First-principles data

- amorphous In-Ga-Zn oxide (In:Ga:Zn = 1:1:4), Zn atom (neighbours O at 1.92, 1.93, 1.97 and 1.99 Å; nearest metal Zn at 2.90 Å; 2.46 Å from the defect) at interstitial H (charge +1; as a hydroxyl; nearest metals Zn at 2.4 Å, Zn at 2.5 Å, Zn at 2.5 Å, Zn at 2.7 Å and In at 3.2 Å): DFT (r2SCAN) (remark: such values missed their lab check; a learned potential made the glass) ⁶⁷Zn C_Q 15.0 MHz, EFG tensor asymmetry 0.81
- amorphous SiO2 with 1.4 free OH per nm², etch step (*O)3Si(OH) + HF(g) → (*O)2SiF(OH) + *OH (HF breaking the Si-O back bond, with a neighbouring group of the surface as the proton's relay), at the Si that starts bonded to O at 1.62, O at 1.64, O at 1.64 and O at 1.66 Å, whose 1.64 Å bond breaks, 1.45 nm² cell: RPBE//r2SCAN+rVV10 (remark: r2SCAN+rVV10 missed its lab check on barriers; one patch of a glass that a learned potential made; one site of one small amorphous model; other bonds change too; the surface is metastable, as it has a lower form) Ea (from the adsorbed state) 1.74 eV, TS energy relative to isolated reactants 1.56 eV, activation energy of the reverse reaction 1.93 eV
- MeCpH adsorbed on Hf/N-terminated HfN(100), MeCpH: 1-methylcyclopentadiene: RPBE//rev-vdW-DF2 (remark: the same calculation in rev-vdW-DF2 missed its lab check) adsorption energy, with more negative values meaning stronger binding -0.41 eV, formation energy (reference species: CH₄(g), H₂(g)) 6.72 eV
- gas-phase abstraction MoH2(EtCp)2 + OH → MoH2(cyclo[C(CH2CH2)CHCHCHCH])(EtCp) + H2O: PBE0-D3(BJ)//ωB97X-D3(BJ) (remark: the same calculation in ωB97M-V missed its lab check on activation energies) enthalpy of the doublet transition state relative to the separated reactants at 298 K -10.8 kJ/mol
- bare wurtzite ZnO(10-10), F atom (bonded to Mo; F-Mo 1.85 Å) of intact adsorbed MoF6, coverage 0.75 per nm²: r2SCAN ΔSCF on r2SCAN+rVV10 geometries (remark: its lab check passed, but had no case like this; at best metastable, as a reacted form is lower; a bond of the surface opens; less sure, as electrons probably drifted into a level that the hole pulls down) binding energy Eb of the fluorine 1s level with respect to the vacuum level of the surface without adsorbates (calibrated to one measured line) 689.49 eV
- LaF₃ (0001) surface, ligand transfer F* + B(CH3)3 → CH3* + BF(CH3)2, which hands CH3 to a top La atom (originally bonded to 9 F), A = 1.33 nm² per surface cell: RPBE//r2SCAN+rVV10 (remark: r2SCAN+rVV10 missed its lab check on barriers; a higher saddle may lie on the way; a lower path may exist; the barrier may be largely the molecule's release from another site; the saddle covers only a later part of the step) Ea from the adsorbed state 1.76 eV, transition state energy with respect to the separated reactants 2.23 eV, Ea,overall (largest rise from any state to a later one, incl. desorption) 2.23 eV
- fluorinated α-Al₂O₃(0001) with 15.3 F/nm², ligand transfer F* + Si(CH3)3(OCH3) → OCH3* + SiF(CH3)3, which hands OCH3 to a top Al atom (originally bonded to 3 O and 3 F), A = 1.37 nm² per surface cell: rev-vdW-DF2//r2SCAN+rVV10 (remark: r2SCAN+rVV10 missed its lab check on barriers; a surface atom is also pulled from its site; the product has a lower form) Ea,overall (largest rise from any state to a later one, incl. desorption) 2.55 eV
- an extra N atom in amorphous Ru37Ta37N26, in one cell, at the highest saddle of the easiest endless path, with nearby atoms Ta 2.00, Ru 2.08, Ru 2.08, Ta 2.32, Ta 2.35 Å away, without zero-point energy: DFT (r2SCAN) (remark: not checked against measurements; exchange with the host's own atoms wasn't searched, and may be easier; for H in metallic glasses such barriers are mostly above the measured ones; a learned potential made the glass) permeation activation energy (per atom, referenced to gas-phase N₂) 0.96 eV, activation barrier for diffusion 2.41 eV